DFT results

CuNiY2 (Amm2, no. 38); r2SCAN meta-GGA; avg. Bader vol. (Y): 17.3 Å³; avg. Bader vol. (Ni): 24.6 Å³; avg. Bader vol. (Cu): 23.8 Å³
Rb2U2TiSe6 (C2/m); r2SCAN+rVV10; principal EFG component Vzz at the Rb site: -5.20 ×10²¹ V/m²; EFG asymmetry parameter η at the Rb site: 0.12; magnitude of the Rb quadrupole coupling constant: 16.8 MHz; highest ν_NQR(Rb): 8.41 MHz; principal EFG component Vzz at the Ti site: 1.26 ×10²¹ V/m²; EFG asymmetry parameter η at the Ti site: 0.31